Calculated properties

Ga-site Al near the a-Al2O3/a-InGaZnO4 interface, 0.4 Å into the amorphous InGaZnO4 from interface 1, at a site bonded to 4 O by TASK (remark: one site in one model; shallow levels aren't counted) => q for E_VBM ≤ E_F ≤ E_CBM in a-InGaZnO4 0.00 e
W on Ga's site with added H near the interface of amorphous SiO2 on amorphous InGaZnO4 (model 2), 1.8 Å into the amorphous InGaZnO4 from interface 1 by HSE06 (remark: one site in one model; shallow levels aren't counted; the passivant doesn't stay bonded at the defect; includes a wider rearrangement of the stack) => q for E_VBM ≤ E_F ≤ E_CBM in a-InGaZnO4 4 e